Computed values

According to r2SCAN with a full core hole, an O atom (of a hydroxyl; neighbours In at 2.19 Å (which has 6 O), In at 2.20 Å (6 O); H at 0.983 Å; 0.98 Å from the defect) at interstitial H (charge +1; as a hydroxyl; nearest metals In at 2.4 Å, In at 2.8 Å, In at 2.8 Å, In at 2.9 Å and Ga at 3.0 Å) in amorphous In-Ga-Zn-O (In:Ga:Zn = 4:1:1) (1 eV broadening, energy scale calibrated to ZnO's measured peak) (remark: such values missed their lab check; a learned potential made the glass) has an O K-edge onset energy (σ = 0.25 Mb) of 532.83 eV, an O K-edge absorption centroid position in the 528–548 eV window of 539.09 eV, an O K-edge XAS peak position (1st of 3 peaks) of 534.5 eV, an E$_{peak}$ (O K-edge XAS, 2nd of 3 peaks) of 536.1 eV and an O K-edge XANES peak position (peak 3 of 3) of 539.0 eV.

According to r2SCAN with a full core hole, an O atom (of a hydroxyl; neighbours Zn at 2.13 Å (which has 5 O), In at 2.21 Å (5 O), In at 2.49 Å (6 O); H at 0.970 Å; 0.97 Å from the defect) at interstitial H (charge +1; as a hydroxyl; nearest metals Zn at 2.4 Å, Zn at 2.5 Å, In at 2.6 Å, In at 2.8 Å and Ga at 3.3 Å) in amorphous InGaZnO$_4$ generated with a cooling rate of 3 K/ps (1 eV broadening, energy scale calibrated to ZnO's measured peak) (remark: such values missed their lab check; a learned potential made the glass) has an O K-edge onset energy (σ = 0.25 Mb) of 533.02 eV, an O K-edge absorption centroid position in the 528–548 eV window of 539.09 eV, an O K-edge XAS peak position (1st of 2 peaks) of 535.4 eV and an E$_{peak}$ (O K-edge XAS, 2nd of 2 peaks) of 538.7 eV.

At the r2SCAN with a full core hole level, an O atom (neighbours Ga at 1.81 Å (which has 4 O), Ga at 1.81 Å (4 O); 2.89 Å from the defect) at an O vacancy (charge 0; the missing O was bonded to 3 Ga; nearest metals Ga at 1.4 Å, Ga at 1.5 Å, Ga at 2.3 Å, Ga at 3.2 Å and Ga at 3.6 Å) in amorphous Ga2O3 (1 eV broadening, energy scale calibrated to ZnO's measured peak) (remark: such values missed their lab check; a learned potential made the glass) shows an O K-edge onset energy (σ = 0.25 Mb) of 531.80 eV, an O K-edge absorption centroid position in the 528–548 eV window of 538.25 eV, an O K-edge XAS peak position (1st of 4 peaks) of 533.7 eV, an E$_{peak}$ (O K-edge XAS, 2nd of 4 peaks) of 536.1 eV, an O K-edge XANES peak position (peak 3 of 4) of 542.7 eV and a position of the 4th of 4 absorption peaks at the O K edge of 547.0 eV.

According to r2SCAN with a full core hole, an O atom (neighbours Ga at 1.83 Å (which has 5 O), In at 2.09 Å (6 O), In at 2.24 Å (6 O)) in amorphous InGaO_x (In/Ga = 1/1) (defect-free, quenched sample 4, 1 eV broadening, energy scale calibrated to ZnO's measured peak) (remark: such values missed their lab check; a learned potential made the glass) has an O K-edge onset energy (σ = 0.25 Mb) of 531.77 eV, an O K-edge absorption centroid position in the 528–548 eV window of 538.46 eV, an O K-edge XAS peak position (1st of 3 peaks) of 534.2 eV, an E$_{peak}$ (O K-edge XAS, 2nd of 3 peaks) of 537.1 eV and an O K-edge XANES peak position (peak 3 of 3) of 545.8 eV.

At the r2SCAN with a full core hole level, an O atom (of a hydroxyl; neighbours Ga at 1.90 Å (which has 4 O), Zn at 1.99 Å (4 O); H at 0.966 Å; 0.97 Å from the defect) at interstitial H (charge +1; as a hydroxyl; nearest metals Ga at 2.4 Å, Zn at 2.5 Å, Zn at 2.6 Å, Zn at 3.1 Å and Ga at 3.2 Å) in amorphous In-Ga-Zn-O (In:Ga:Zn = 5:1:3) (1 eV broadening, energy scale calibrated to ZnO's measured peak) (remark: such values missed their lab check; a learned potential made the glass; includes a lasting rearrangement of the glass) shows an O K-edge onset energy (σ = 0.25 Mb) of 533.63 eV, an O K-edge absorption centroid position in the 528–548 eV window of 539.40 eV, an O K-edge XAS peak position (1st of 3 peaks) of 536.3 eV, an E$_{peak}$ (O K-edge XAS, 2nd of 3 peaks) of 539.6 eV and an O K-edge XANES peak position (peak 3 of 3) of 545.8 eV.

According to LAK with a full core hole on r2SCAN geometries, an O atom (neighbours Ga at 1.85 Å (which has 4 O), Ga at 1.86 Å (5 O), In at 2.23 Å (6 O)) in amorphous In-Ga-Zn-O (In:Ga:Zn = 1:2:1) (defect-free, quenched sample 1, 1 eV broadening, energy scale calibrated to ZnO's measured peak) (remark: such values missed their lab check; a learned potential made the glass) has an O K-edge onset energy (σ = 0.25 Mb) of 532.10 eV, an O K-edge absorption centroid position in the 528–548 eV window of 538.50 eV, an O K-edge XAS peak position (1st of 2 peaks) of 533.5 eV and an E$_{peak}$ (O K-edge XAS, 2nd of 2 peaks) of 537.3 eV.

At the r2SCAN with a full core hole level, an O atom (neighbours Ga at 1.93 Å (which has 5 O), Zn at 1.98 Å (5 O), Zn at 2.00 Å (4 O), In at 2.13 Å (6 O)) in amorphous In-Ga-Zn-O (In:Ga:Zn = 2:1:2) (defect-free, quenched sample 2, 1 eV broadening, energy scale calibrated to ZnO's measured peak) (remark: such values missed their lab check; a learned potential made the glass) shows an O K-edge onset energy (σ = 0.25 Mb) of 532.53 eV, an O K-edge absorption centroid position in the 528–548 eV window of 538.84 eV, an O K-edge XAS peak position (1st of 3 peaks) of 534.9 eV, an E$_{peak}$ (O K-edge XAS, 2nd of 3 peaks) of 537.9 eV and an O K-edge XANES peak position (peak 3 of 3) of 541.0 eV.

According to r2SCAN with half a core hole, an O atom (neighbours Zn at 1.95 Å (which has 4 O), Zn at 2.04 Å (4 O), In at 2.05 Å (5 O), In at 2.14 Å (6 O)) in amorphous In-Ga-Zn-O (In:Ga:Zn = 1:1:2) (defect-free, quenched sample 1, 1 eV broadening, energy scale calibrated to ZnO's measured peak) (remark: such values missed their lab check; a learned potential made the glass) has an O K-edge onset energy (σ = 0.25 Mb) of 531.56 eV, an O K-edge absorption centroid position in the 528–548 eV window of 539.08 eV, an O K-edge XAS peak position (1st of 4 peaks) of 534.5 eV, an E$_{peak}$ (O K-edge XAS, 2nd of 4 peaks) of 537.9 eV, an O K-edge XANES peak position (peak 3 of 4) of 541.1 eV and a position of the 4th of 4 absorption peaks at the O K edge of 545.9 eV.

According to LAK with a full core hole on r2SCAN geometries, the mean spectrum of 8 random O atoms in amorphous InZnO_x (In/Zn = 1/3) (defect-free, quenched sample 4, 1 eV broadening, energy scale calibrated to ZnO's measured peak) (remark: such values missed their lab check; a learned potential made the glass) has an O K-edge onset energy (σ = 0.25 Mb) of 531.92 eV, an O K-edge absorption centroid position in the 528–548 eV window of 538.44 eV and an O K-edge absorption peak energy (single peak) of 534.4 eV.

According to r2SCAN with half a core hole, an O atom (neighbours Zn at 1.93 Å (which has 5 O), In at 2.10 Å (6 O), In at 2.16 Å (5 O), In at 2.21 Å (5 O)) in amorphous In-Ga-Zn oxide (In:Ga:Zn = 3:1:2) (defect-free, quenched sample 3, 1 eV broadening, energy scale calibrated to ZnO's measured peak) (remark: such values missed their lab check; a learned potential made the glass) has an O K-edge onset energy (σ = 0.25 Mb) of 531.77 eV, an O K-edge absorption centroid position in the 528–548 eV window of 538.94 eV, an O K-edge XAS peak position (1st of 4 peaks) of 533.3 eV, an E$_{peak}$ (O K-edge XAS, 2nd of 4 peaks) of 535.1 eV, an O K-edge XANES peak position (peak 3 of 4) of 544.2 eV and a position of the 4th of 4 absorption peaks at the O K edge of 547.5 eV.

According to LAK with a full core hole on r2SCAN geometries, an O atom (neighbours Ga at 1.89 Å (which has 5 O), Zn at 1.98 Å (4 O), In at 2.11 Å (6 O), Zn at 2.48 Å (6 O)) in amorphous In-Ga-Zn-O (In:Ga:Zn = 1:3:6) (defect-free, quenched sample 4, 1 eV broadening, energy scale calibrated to ZnO's measured peak) (remark: such values missed their lab check; a learned potential made the glass) has an O K-edge onset energy (σ = 0.25 Mb) of 532.40 eV, an O K-edge absorption centroid position in the 528–548 eV window of 538.40 eV, an O K-edge XAS peak position (1st of 3 peaks) of 534.2 eV, an E$_{peak}$ (O K-edge XAS, 2nd of 3 peaks) of 537.0 eV and an O K-edge XANES peak position (peak 3 of 3) of 540.8 eV.

According to r2SCAN with half a core hole, an O atom (neighbours In at 2.07 Å (which has 5 O), In at 2.16 Å (6 O), In at 2.20 Å (6 O)) in amorphous In-Ga-Zn-O (In:Ga:Zn = 5:1:6) (defect-free, quenched sample 2, 1 eV broadening, energy scale calibrated to ZnO's measured peak) (remark: such values missed their lab check; a learned potential made the glass) has an O K-edge onset energy (σ = 0.25 Mb) of 531.07 eV, an O K-edge absorption centroid position in the 528–548 eV window of 538.05 eV, an O K-edge XAS peak position (1st of 3 peaks) of 534.5 eV, an E$_{peak}$ (O K-edge XAS, 2nd of 3 peaks) of 539.1 eV and an O K-edge XANES peak position (peak 3 of 3) of 544.0 eV.

According to r2SCAN with a full core hole, an O atom (neighbours Zn at 1.98 Å (which has 5 O), In at 2.19 Å (5 O), In at 2.24 Å (6 O), In at 2.37 Å (6 O); 2.38 Å from the defect) at an O vacancy (charge +2; the missing O was bonded to 2 In and 1 Zn; nearest metals In at 2.1 Å, Zn at 2.2 Å, In at 2.6 Å, In at 3.3 Å and In at 3.4 Å) in amorphous In-Ga-Zn-O (In:Ga:Zn = 10:1:1) (1 eV broadening, energy scale calibrated to ZnO's measured peak) (remark: such values missed their lab check; a learned potential made the glass) has an O K-edge onset energy (σ = 0.25 Mb) of 531.13 eV, an O K-edge absorption centroid position in the 528–548 eV window of 537.93 eV, an O K-edge XAS peak position (1st of 3 peaks) of 533.7 eV, an E$_{peak}$ (O K-edge XAS, 2nd of 3 peaks) of 537.0 eV and an O K-edge XANES peak position (peak 3 of 3) of 541.1 eV.

According to r2SCAN with a full core hole, an O atom (neighbours Ga at 1.81 Å (which has 4 O), In at 2.11 Å (5 O), In at 2.34 Å (5 O); 2.06 Å from the defect) at an O vacancy (charge +2; the missing O was bonded to 1 In, 1 Ga and 1 Zn; nearest metals Zn at 1.7 Å, Ga at 2.0 Å, In at 2.3 Å, Ga at 2.6 Å and Ga at 2.8 Å) in amorphous In-Ga-Zn-O (In:Ga:Zn = 1:3:2) (1 eV broadening, energy scale calibrated to ZnO's measured peak) (remark: such values missed their lab check; a learned potential made the glass) has an O K-edge onset energy (σ = 0.25 Mb) of 531.47 eV, an O K-edge absorption centroid position in the 528–548 eV window of 538.44 eV, an O K-edge XAS peak position (1st of 3 peaks) of 532.8 eV, an E$_{peak}$ (O K-edge XAS, 2nd of 3 peaks) of 536.3 eV and an O K-edge XANES peak position (peak 3 of 3) of 539.0 eV.

At the r2SCAN with a full core hole level, an O atom (neighbours In at 2.05 Å (which has 5 O), In at 2.05 Å (5 O), In at 2.08 Å (6 O)) in amorphous InZnO_x (In/Zn = 1/1) (defect-free, quenched sample 2, 1 eV broadening, energy scale calibrated to ZnO's measured peak) (remark: such values missed their lab check; a learned potential made the glass) shows an O K-edge onset energy (σ = 0.25 Mb) of 531.66 eV, an O K-edge absorption centroid position in the 528–548 eV window of 538.47 eV, an O K-edge XAS peak position (1st of 3 peaks) of 535.0 eV, an E$_{peak}$ (O K-edge XAS, 2nd of 3 peaks) of 538.5 eV and an O K-edge XANES peak position (peak 3 of 3) of 545.5 eV.

According to r2SCAN with half a core hole, an O atom (neighbours Ga at 1.88 Å (which has 5 O), In at 2.09 Å (5 O), In at 2.23 Å (6 O)) in amorphous In-Ga-Zn oxide (In:Ga:Zn = 2:2:1) (defect-free, quenched sample 1, 1 eV broadening, energy scale calibrated to ZnO's measured peak) (remark: such values missed their lab check; a learned potential made the glass) has an O K-edge onset energy (σ = 0.25 Mb) of 531.47 eV, an O K-edge absorption centroid position in the 528–548 eV window of 538.71 eV, an O K-edge XAS peak position (1st of 2 peaks) of 534.0 eV and an E$_{peak}$ (O K-edge XAS, 2nd of 2 peaks) of 536.1 eV.